compound	symmetry	method	gap slope with pressure [meV/GPa]	computed gap slope with log volume [eV]	computed least direct gap slope with log volume [eV]	hydrostatic bulk modulus [GPa]
Ta₃NbV₄O₂₀	#6	r2SCAN meta-GGA	6.1	-0.74	-0.23	121
BaAgPS₄	#82	r²SCAN+rVV10	-84.1	1.73	1.46	20.6